Computed values

DFT (r2SCAN) predicts that the (101) facet of tetragonal Y2ScCu3 (space group P4/mmm) (d_slab = 15.9 Å) has an average nearest-neighbor distance of 2.811 Å, a slab thickness d between the centres of the outermost atoms of 14.76 Å and a minimum interatomic distance of 2.723 Å. evGW0@r2SCAN predicts that monoclinic HgIn2PbBr4 (space group C2/m) has a computed bandgap energy of 2.19 eV.